First-principles data

* RuTa2Ti [Immm]: r2SCAN+rVV10 D(E) averaged from about 0.2 eV below to about 0.2 eV above E_F 0.519 states/eV per atom, avg. Fermi velocity v_F 5.507 10⁵ m/s
* Cu2AuBa2 [R-3m], lattice fixed to that of Ba2RhCu2: r2SCAN meta-GGA D(E) averaged from about 0.2 eV below to about 0.2 eV above E_F 0.667 states/eV per atom, polarization-averaged intraband plasma energy 3.007 eV, ħω_p,ab 3.362 eV, intraband plasma frequency ω_p (E ∥ c) 2.126 eV, ρ × λ (directional average) 24.11 10⁻¹⁶ Ω m², basal-plane ρλ 20.92 10⁻¹⁶ Ω m²
* MoNbSe3Te [P3m1]: TM (remark: doubtful: a missing or small moment may come from starting with too little spin, or none) D(E) averaged from about 0.2 eV below to about 0.2 eV above E_F 0.602 states/eV per atom, largest local spin magnetic moment μ_spin 0.015 μB
* PbSi3C3Sn [Pm]: DFT (PBEsol) D(E) averaged from about 0.2 eV below to about 0.2 eV above E_F 0.278 states/eV per atom
* ZrTi2S2Se4 [C2/m]: BEEF-vdW D(E) averaged from about 0.2 eV below to about 0.2 eV above E_F 0.160 states/eV per atom
* AgVZr [P4/nmm], under an applied pressure of 7.5 GPa: AM05 D(E) averaged from about 0.2 eV below to about 0.2 eV above E_F 0.758 states/eV per atom
* Mo3CrZrTi [R3m]: r2SCAN+rVV10 (remark: doubtful: the average over energy may be far from the value at the Fermi level itself, and can even change the other way) D(E) averaged from about 0.2 eV below to about 0.2 eV above E_F 0.550 states/eV per atom
* Ti3TaSi4 [Pmm2]: vdW-DF3-opt2 D(E) averaged from about 0.2 eV below to about 0.2 eV above E_F 0.472 states/eV per atom
* BaTiAs2 [P63/mmc]: r2SCAN+SOC D(E) averaged from about 0.2 eV below to about 0.2 eV above E_F 0.240 states/eV per atom
* NiSi [Pmmn], +1.12% shear strain between [001] and [010]: HSE06 hybrid DFT D(E) averaged from about 0.2 eV below to about 0.2 eV above E_F 0.203 states/eV per atom, avg. Fermi velocity v_F 7.474 10⁵ m/s, E(ε) − E(0) 0.604 meV atom⁻¹, shear component of the stress tensor 1.534 GPa
* ordered Ta1.5Nb0.5Co [Fmm2]: MS0 D(E) averaged from about 0.2 eV below to about 0.2 eV above E_F 0.835 states/eV per atom
* Mg2Pd3In [R-3m]: HSEsol D(E) averaged from about 0.2 eV below to about 0.2 eV above E_F 0.298 states/eV per atom